Lu5Ge3 (P63/mcm) was studied in DFT-r2SCAN, where its elastic shear modulus equals 65 GPa and its Young's modulus equals 155 GPa.
Pt2Ru3 (P63/mmc) was studied in DFT-r2SCAN, where its elastic shear modulus equals 135 GPa and its Young's modulus equals 353 GPa.
Within r2SCAN+rVV10, NaInSe2 (R-3m) is found to have an elastic shear modulus of 29 GPa and a Young's modulus of 71 GPa.
Within r2SCAN+rVV10, HgCd2F6 (Immm) is found to have an elastic shear modulus of 30 GPa and a Young's modulus of 84 GPa.